First-principles data

monoclinic KBr2Cl6 (C2/c)
functional: r²SCAN+rVV10
net magnetization: 0.045 T
Fermi-level spin polarization: -79 %

TaNi2Ru (P4/mmm)
functional: r²SCAN
net magnetization: 0.12 T
Fermi-level spin polarization: -55 %

tetragonal Sr8InBi5 (I-4)
functional: r²SCAN+rVV10
net magnetization: 0.045 T
Fermi-level spin polarization: 100 %

SrCoGa (C2/m)
functional: r²SCAN
net magnetization: 0.22 T
Fermi-level spin polarization: -15 %

hexagonal NpPt3 (P6_3/mmc)
functional: r²SCAN
net magnetization: 0.010 T
Fermi-level spin polarization: 46 %

hexagonal Sc2RuAl3 (P6_3/mmc)
functional: r²SCAN
net magnetization: 0.049 T
Fermi-level spin polarization: 20 %

trigonal KInUCl6 (P-31c)
functional: r²SCAN+U
net magnetization: 0.074 T

monoclinic Cu(IO3)2 (P2_1/m)
functional: r²SCAN+rVV10
net magnetization: 0.092 T

monoclinic Co3Ni2Rh2 (C2/m)
functional: r²SCAN
net magnetization: 1.32 T
Fermi-level spin polarization: -72 %

triclinic MgW4O12 (P1)
functional: r²SCAN+U
net magnetization: 0.030 T
Fermi-level spin polarization: 21 %

Hf2FeCo (P4/mmm)
functional: r²SCAN
net magnetization: 0.22 T
Fermi-level spin polarization: 53 %

tetragonal AgRuO4 (I-4)
functional: r²SCAN
net magnetization: 0.12 T
Fermi-level spin polarization: 94 %

orthorhombic MnAl (Pnma)
functional: r²SCAN
net magnetization: 1.29 T
Fermi-level spin polarization: -28 %
measured: MnAl (L1_0, P4/mmm): saturation magnetisation 0.704 T

monoclinic TlPu3F10 (C2/m)
functional: r²SCAN
net magnetization: 0.78 T

Na2Eu2Ti3O10 (I4/mmm)
functional: r²SCAN
net magnetization: 0.68 T
Fermi-level spin polarization: 100 %

rhombohedral Hf2CrMn3 (R-3m)
functional: r²SCAN
net magnetization: 0.44 T
Fermi-level spin polarization: 9 %

cubic Ni2Au (Fd-3m)
functional: r²SCAN
net magnetization: 0.32 T
Fermi-level spin polarization: -58 %

rhombohedral Cu3GaCr8Se16 (R3m)
functional: r²SCAN
net magnetization: 0.46 T
Fermi-level spin polarization: 65 %

EuNi2 (Fd-3m)
functional: r²SCAN
net magnetization: 1.67 T
Fermi-level spin polarization: 45 %

monoclinic Cs5RbZnFeO5 (Cm)
functional: r²SCAN+U
net magnetization: 0.14 T

triclinic KNiH9C2O10 (P-1)
functional: r²SCAN+U
net magnetization: 0.11 T

triclinic Ba2PbAmO6 (P-1)
functional: r²SCAN
net magnetization: 0.36 T

orthorhombic La3ZnGe2 (Pnma)
functional: r²SCAN
net magnetization: 0.073 T
Fermi-level spin polarization: 72 %

monoclinic BiMnFeAmO6 (P2_1)
functional: r²SCAN+U
net magnetization: 0.099 T